First-principles data

r²SCAN+rVV10 run on claudetite I (arsenic trioxide) finished: D_calc = 4.30 g/cm3, energy relative to the most stable decomposition products = -129 meV atom⁻¹, cohesion energy = 4.21 eV atom⁻¹ [experiment: density = 4020 kg/m³ (monoclinic (claudetite II)), cohesive energy = 4.1007 eV per atom (claudetite, 0 K)]
DFT (PBEsol) run on monoclinic Ag6FPt4 [P2/m] finished: D_calc = 13.76 g/cm3, D(EF) = 0.37 per eV per atom
r2SCAN meta-GGA run on BaAg3ZnTa3O12 [R-3] finished: D_calc = 8.58 g/cm3, energy relative to the most stable decomposition products = 89 meV atom⁻¹, cohesion energy = 5.64 eV atom⁻¹, D(EF) = 0.24 per eV per atom
r2SCAN meta-GGA run on orthorhombic CoMn [Cmmm] finished: D_calc = 7.73 g/cm3, energy relative to the most stable decomposition products = 50 meV atom⁻¹, cohesion energy = 4.12 eV atom⁻¹, D(EF) = 0.44 per eV per atom
r²SCAN+rVV10 run on orthorhombic Nb3Se6Si [Pnma] finished: D_calc = 5.97 g/cm3, energy relative to the most stable decomposition products = -14 meV atom⁻¹, cohesion energy = 5.08 eV atom⁻¹, D(EF) = 0.33 per eV per atom
r2SCAN meta-GGA run on Ta2OsAu [P4/nmm] finished: D_calc = 18.41 g/cm3, energy relative to the most stable decomposition products = 60 meV atom⁻¹, cohesion energy = 7.03 eV atom⁻¹, D(EF) = 0.65 per eV per atom
r2SCAN meta-GGA run on KSc5S6 [P-3m1] finished: D_calc = 3.27 g/cm3, energy relative to the most stable decomposition products = 13 meV atom⁻¹, cohesion energy = 5.31 eV atom⁻¹, D(EF) = 0.43 per eV per atom
r2SCAN meta-GGA run on orthorhombic GaMo3Si5 [Fmm2] finished: D_calc = 6.72 g/cm3, energy relative to the most stable decomposition products = 42 meV atom⁻¹, cohesion energy = 5.16 eV atom⁻¹, D(EF) = 0.36 per eV per atom